DFT results

Q: What does r2SCAN give for Mg₃NiPd₂ [P4/mmm]?
A: The elastic constant (C11) is 123 GPa, the elastic constant (C12) is 79.8 GPa, the elastic constant (C13) is 99.0 GPa, the elastic constant (C33) is 112 GPa, the elastic constant (C44) is 69.6 GPa and the elastic constant (C66) is 61.2 GPa.

Task: estimate the r2SCAN result for ZrTi₃N₄ [Cmmm].
Answer: elastic constant (C11) 523 GPa, elastic constant (C12) 132 GPa, elastic constant (C13) 195 GPa, elastic constant (C22) 588 GPa, elastic constant (C23) 134 GPa and elastic constant (C33) 507 GPa

Q: What does r2SCAN give for Ca₆SeS₅ [C2/m]?
A: The elastic constant (C44) is 48.0 GPa, the elastic constant (C55) is 48.1 GPa, the elastic constant (C66) is 41.4 GPa, the elastic constant (C15) is -9.2 GPa, the elastic constant (C25) is 9.2 GPa and the elastic constant (C35) is 0.0 GPa.

Task: estimate the r2SCAN result for TiTa₄Mo [C2/m].
Answer: elastic constant (C11) 290 GPa, elastic constant (C12) 156 GPa, elastic constant (C13) 148 GPa, elastic constant (C22) 296 GPa, elastic constant (C23) 141 GPa and elastic constant (C33) 271 GPa

Task: estimate the r2SCAN result for MnZn6Ga2 [C2/m].
Answer: elastic constant (C11) 148 GPa, elastic constant (C12) 53.4 GPa, elastic constant (C13) 49.7 GPa, elastic constant (C22) 149 GPa, elastic constant (C23) 47.8 GPa and elastic constant (C33) 145 GPa

Q: What does r2SCAN give for Hf₂MnIr [Fm3̄m]?
A: The elastic constant (C11) is 382 GPa, the elastic constant (C12) is 114 GPa and the elastic constant (C44) is 87.1 GPa.

Q: What does r2SCAN give for LaNi₄Rh [Cmmm]?
A: The elastic constant (C11) is 218 GPa, the elastic constant (C12) is 128 GPa, the elastic constant (C13) is 101 GPa, the elastic constant (C22) is 220 GPa, the elastic constant (C23) is 101 GPa and the elastic constant (C33) is 281 GPa.

Q: What does r²SCAN+rVV10 give for Y₄SbPTe₂ [P2/m]?
A: The elastic constant (C44) is 59.7 GPa, the elastic constant (C55) is 57.0 GPa, the elastic constant (C66) is 46.3 GPa, the elastic constant (C15) is -20.1 GPa, the elastic constant (C25) is 21.3 GPa and the elastic constant (C35) is -0.2 GPa.

Q: What does r2SCAN give for V6CS2 [C2/m]?
A: The elastic constant (C11) is 287 GPa, the elastic constant (C12) is 153 GPa, the elastic constant (C13) is 141 GPa, the elastic constant (C22) is 363 GPa, the elastic constant (C23) is 128 GPa and the elastic constant (C33) is 441 GPa.

Q: What does r2SCAN give for Hf₂AsPS₂ [Imm2]?
A: The elastic constant (C11) is 198 GPa, the elastic constant (C12) is 71.7 GPa, the elastic constant (C13) is 42.9 GPa, the elastic constant (C22) is 221 GPa, the elastic constant (C23) is 58.3 GPa and the elastic constant (C33) is 330 GPa.

Q: What does r2SCAN give for Mg₂Rh₃O₈ [C2/m]?
A: The elastic constant (C46) is -1.3 GPa.

Q: What does r²SCAN+U give for CaNi₂O₄ [P2/c]?
A: The elastic constant (C11) is 226 GPa, the elastic constant (C12) is 116 GPa, the elastic constant (C13) is 67.8 GPa, the elastic constant (C22) is 275 GPa, the elastic constant (C23) is 67.2 GPa and the elastic constant (C33) is 257 GPa.

Q: What does r2SCAN give for CrCoIr₂ [Cmcm]?
A: The elastic constant (C44) is 79.9 GPa, the elastic constant (C55) is 139 GPa and the elastic constant (C66) is 149 GPa.

Q: What does r2SCAN give for Y₅Sc₄Ir₄ [I4/m]?
A: The elastic constant (C16) is -5.1 GPa.

Q: What does r2SCAN give for La₃Ru₂Cu [P4/mmm]?
A: The elastic constant (C11) is 134 GPa, the elastic constant (C12) is 43.6 GPa, the elastic constant (C13) is 52.1 GPa, the elastic constant (C33) is 118 GPa, the elastic constant (C44) is 12.6 GPa and the elastic constant (C66) is 8.4 GPa.

Task: estimate the r2SCAN result for Ho3Pd2Ga9 [Immm].
Answer: elastic constant (C44) 76.1 GPa, elastic constant (C55) 66.4 GPa and elastic constant (C66) 63.3 GPa

Task: estimate the r2SCAN result for Ho2Fe2Si2C [C2/m].
Answer: elastic constant (C46) 5.5 GPa

Q: What does r2SCAN give for TbTl [Pm3̄m]?
A: The elastic constant (C11) is 71.6 GPa, the elastic constant (C12) is 55.7 GPa and the elastic constant (C44) is 35.5 GPa.

Q: What does r2SCAN give for V₃Mn₈Ga [P3m1]?
A: The elastic constant (C11) is 160 GPa, the elastic constant (C12) is 7.0 GPa, the elastic constant (C13) is 31.5 GPa, the elastic constant (C33) is 223 GPa, the elastic constant (C44) is 51.6 GPa and the elastic constant (C14) is 3.2 GPa.

Q: What does r2SCAN give for CaScSi₂ [Amm2]?
A: The elastic constant (C44) is 49.7 GPa, the elastic constant (C55) is 43.3 GPa and the elastic constant (C66) is 77.1 GPa.

Task: estimate the r2SCAN result for LuAlO3 [Imma].
Answer: elastic constant (C44) 121 GPa, elastic constant (C55) 71.9 GPa and elastic constant (C66) 96.5 GPa

Task: estimate the r2SCAN result for cubic SRO.
Answer: elastic constant (C11) 360 GPa, elastic constant (C12) 96.0 GPa and elastic constant (C44) 76.5 GPa

Task: estimate the r²SCAN+rVV10 result for RbMgScTe₃ [P2₁/m].
Answer: elastic constant (C11) 25.7 GPa, elastic constant (C12) 14.4 GPa, elastic constant (C13) 12.0 GPa, elastic constant (C22) 56.2 GPa, elastic constant (C23) 11.2 GPa and elastic constant (C33) 43.5 GPa

Task: estimate the r²SCAN+rVV10 result for Ba2ZnInN [P21/m].
Answer: elastic constant (C44) 15.7 GPa, elastic constant (C55) 9.7 GPa, elastic constant (C66) 21.2 GPa, elastic constant (C15) 1.6 GPa, elastic constant (C25) -4.9 GPa and elastic constant (C35) 5.8 GPa